First-principles data

1. C10H14N8O5 (Pmmn): r2SCAN+rVV10 shifted to the HSE06 gap long-wavelength index of refraction 1.68, ε_inf 2.83, real part of the complex refractive index at 589 nm 1.70, long-wavelength Δn 0.082, optical birefringence at 589 nm 0.086, Abbe number 56
2. Sr3NiInO6 (P21/c): r2SCAN+U shifted to the HSE06 gap long-wavelength index of refraction 2.04, ε_inf 4.15, real part of the complex refractive index at 589 nm 2.15, long-wavelength Δn 0.106, optical birefringence at 589 nm 0.138, direct optical absorption onset E_onset at 1 μm⁻¹ 2.50 eV
3. CeAgRbF₆ (P312): r2SCAN shifted to the HSE06 gap long-wavelength index of refraction 1.50, ε_inf 2.24, real part of the complex refractive index at 589 nm 1.53, long-wavelength Δn 0.063, optical birefringence at 589 nm 0.090, Abbe number 15
4. SrCs₄Cl₆ (R-3c): r2SCAN+rVV10 shifted to the HSE06 gap long-wavelength index of refraction 1.61, ε_inf 2.59, real part of the complex refractive index at 589 nm 1.63, long-wavelength Δn 0.009, optical birefringence at 589 nm 0.010, Abbe number 49
5. VK₂Cl₆ (Pnnm): r2SCAN+U+rVV10 shifted to the HSE06 gap long-wavelength index of refraction 1.92, ε_inf 3.68, real part of the complex refractive index at 589 nm 2.04, long-wavelength Δn 0.083, optical birefringence at 589 nm 0.123, direct optical absorption onset E_onset at 1 μm⁻¹ 2.71 eV
6. AgCdRhF6 (P42nm): r2SCAN shifted to the HSE06 gap long-wavelength index of refraction 1.74, ε_inf 3.01, real part of the complex refractive index at 589 nm 1.79, long-wavelength Δn 0.020, optical birefringence at 589 nm 0.017, Abbe number 15
7. Tl2ScNpSe4 (P2/m): r2SCAN+rVV10 shifted to the HSE06 gap long-wavelength index of refraction 2.93, ε_inf 8.61, real part of the complex refractive index at 589 nm 3.07, long-wavelength Δn 0.140, optical birefringence at 589 nm 0.290, direct optical absorption onset E_onset at 1 μm⁻¹ 1.33 eV
8. K2PuO2Cl4 (C2/m): r2SCAN+rVV10 shifted to the HSE06 gap long-wavelength index of refraction 1.77, ε_inf 3.12, real part of the complex refractive index at 589 nm 1.81, long-wavelength Δn 0.049, optical birefringence at 589 nm 0.059, Abbe number 17
9. Cr₁₀BaO₁₅ (Cmce): r2SCAN+U shifted to the HSE06 gap long-wavelength index of refraction 3.18, ε_inf 10.1, real part of the complex refractive index at 589 nm 1.60, long-wavelength Δn 0.929, optical birefringence at 589 nm 0.916, direct optical absorption onset E_onset at 1 μm⁻¹ 0.94 eV
10. SrRaS₂ (R-3m): r2SCAN+rVV10 shifted to the HSE06 gap long-wavelength index of refraction 2.09, ε_inf 4.36, real part of the complex refractive index at 589 nm 2.17, long-wavelength Δn 0.009, optical birefringence at 589 nm 0.014, Abbe number 17
11. AgAsS₂O₈ (R-3): r2SCAN shifted to the HSE06 gap long-wavelength index of refraction 1.92, ε_inf 3.67, real part of the complex refractive index at 589 nm 1.96, long-wavelength Δn 0.027, optical birefringence at 589 nm 0.029, Abbe number 31
12. Pu2ONBr (C2/m): r2SCAN shifted to the HSE06 gap long-wavelength index of refraction 2.72, ε_inf 7.40, real part of the complex refractive index at 589 nm 3.38, long-wavelength Δn 0.381, optical birefringence at 589 nm 0.744, direct optical absorption onset E_onset at 1 μm⁻¹ 1.97 eV